Compound; Symmetry; Functional; Remark; Result
Be4P2S(100) surface; #137; r2SCAN+rVV10; -; γ_surf 1.0 J/m²
Sc2GeSb2S8(100) surface; #12; r2SCAN+rVV10; -; γ_surf 0.3 J/m²
CuNi4Se5; P21/m; r2SCAN+rVV10; the magnetic order is undecided; "largest site-resolved magnetic moment 1.09 μB; saturation magnetic polarisation J_s 0.01 T; magnitude of the spin polarisation P at the Fermi energy 14 %"
copper ruthenium oxide (Cu3RuO5); #129; DFT (r2SCAN); -; net magnetization 0.0 μ_B/atom